Compound & Functional & Distance to the nearest W atom (at its lowest site) [Å] & Height above the clean surface's outermost atom (at its lowest site) [Å] & Bader charge (at its lowest site) [e] & Magnitude of its Hirshfeld spin moment (at its lowest site) [μB] \\
\hline
Os adatom on W(110) & r2SCAN+rVV10 & 2.40 & 1.78 & -0.82 & 0.00 \\